Calculated properties

gas-phase dissociation BCl(NMe2)2 → B(NMe2)2 + Cl; CCSD(T)//ωB97X-D3(BJ) (remark: not checked against measurements); bond strength (BDE, 0 K) 5.21 eV
monoclinic HfO2 (P21/c), Al on Hf's site next to S on O's site, charge 0, spin 1/2, on the O site with 3 Hf at a mean 2.08 Å, about C1 symmetry, nucleus: O with 1 Al at 2.09 Å, 2 Hf at 2.10 to 2.11 Å and 1 S at 2.28 Å, 2.28 Å from the atom with the most spin; DFT-HSE06 (remark: this charge is never the stable one); p-projected spin magnetization within the atom's PAW sphere 0.296 electrons
Mo(NH2)(CO)4* dissociation to Mo(NH)(CO)4* and H* on the Mo/N termination of β-Mo2N(001); RPBE//rev-vdW-DF2 (remark: a ligand is bound by another atom than usual; the barrier may be far too high, as the path may not begin at the reactant's lowest pose); activation energy from the adsorbed reactant 1.77 eV
Ru(0001) with one hcp-bound O atom per four top-layer Ru atoms (2×2 periodicity), C atom (in CH3; bonded to 3 H, and to Ru of the surface) of reacted ZnMe2 (split into CH3Zn (on Ru) and CH3 (on Ru)), coverage 0.99 per nm²; r²SCAN on r²SCAN+rVV10 geometries (remark: other products may be lower); atoms-in-molecules (AIM) charge on C in the ground state -0.29 e; atoms-in-molecules (AIM) charge on C with the core vacancy present and its charge counted -1.15 e; ΔN_Bader of the adsorbate (core-hole state minus ground state, overestimates charge transfer) 0.69
In-Ga-Zn oxide (amorphous, 4:1:1 metal atomic ratio), O atom (bonded to 1 In, 1 Ga and 1 Zn; 3.51 Å from the defect) at interstitial H (charge -1; as a hydroxyl; nearest metals Ga at 2.4 Å, In at 2.7 Å, In at 2.7 Å, In at 2.9 Å and In at 3.1 Å); LAK on r²SCAN geometries (remark: such values missed their lab check; a learned potential made the glass; metals trap two of the electrons, and in HSE06 such forms are almost never as stable as charge +1; includes a lasting rearrangement of the glass); ¹⁷O quadrupole coupling constant (C_Q) 2.99 MHz
hafnium zirconate (HfZrO4) (Pc), La_Hf-La_Zr associate, polar orthorhombic phase, Hf and Zr in alternate (001) planes, charge 0, atom: Hf with 7 O at 2.03 to 2.31 Å, 3.6 Å from the defect; DFT-r2SCAN; QTAIM atomic charge of Hf in the ground state 2.65 e; change in Hf Bader charge relative to the perfect crystal -0.01 e
amorphous In-Ga oxide (In:Ga = 1:2), O atom (bonded to 1 In and 2 Ga at 1.83 to 2.15 Å), defect-free, quenched sample 3; DFT-r2SCAN (remark: such values missed their lab check; a learned potential made the glass); ¹⁷O quadrupole coupling constant (C_Q) 5.93 MHz; asymmetry parameter of the nuclear quadrupole interaction 0.67
3C-SiC (F-43m) containing 1.5×10²¹ cm⁻³ of substitutional Se_Si (3.12% of the Si sublattice), periodic array of neutral dopants, at the undoped r2SCAN lattice, site symmetry -43m, no spin-orbit coupling; DFT-r2SCAN (remark: not checked against measurements; another form is close in energy, and other methods may prefer it); electron Fermi energy (E_F − E_c) from the unperturbed host band structure at the same carrier concentration 0.960 eV; D(E_F) for rigid bands of the pure host at matched electron density 5.6e+21 per eV per cm³